B2GP-PLYP-D3(BJ)//ωB97X-D3(BJ) gives gaseous PdO2 (name: palladium dioxide) (remark: a ground state's spin is unsure) an electronic energy of the quintet relative to the triplet of 0.02 eV.
r2SCAN ΔSCF on HSE06 geometries predicts that an N atom (bonded to 1 H at 1.02 Å and 3 Si at 1.79 to 1.88 Å; bonded to the added H; 2.0 Å into the amorphous Si3N4 from the interface) at interstitial H (charge +1; 1.5 Å into the amorphous Si3N4 from the interface) in a stack of Si3N4-on-silicon system with (001) substrate orientation (remark: atoms' shifts narrowly missed their lab check; one small model of the interface) has a core-level N 1s binding-energy shift (relative to the same atom without the defect) of 2.82 eV.
optB88-vdW//rev-vdW-DF2 gives the reaction Sc(CH3C(O)CHC(CH2)O)(acac)* → Sc(acac)* + CH3C(O)CHC(CH2)O* on Al/Sc-terminated Al3Sc(111) (acac: acetylacetonate) (remark: this method puts whole depositions too far uphill) a reaction energy (each species adsorbed separately) of 0.74 eV.
optB88-vdW//r2SCAN+rVV10 predicts that the reaction Ru(tmm)(CO)3 → Ru(tmm)(CO)2* + CO (Ru(tmm)(CO)3 = tricarbonyl(trimethylenemethane)ruthenium) at a full inhibitor layer of butylphosphonic acid (bound by BuPO3H2 + OH* → PC4H10O3* + H2O; 5.6 per nm²), less one molecule per cell, on Cu2O(100) with 5.6 bridging OH per nm² (a model of copper's native oxide) (1.43 nm² cell) (remark: not checked against measurements; a structure isn't fully relaxed; a surface atom is drawn up, over an unknown barrier; from a constrained structure, not a true saddle; the reference layer relaxed to a lower form) has a transition-state energy (relative to the separated reactants) of 3.21 eV, an activation barrier (from the adsorbed state) of 4.04 eV and a shift of the transition-state energy by the inhibitor (inhibited less uninhibited surface, each at its best site) of 2.55 eV.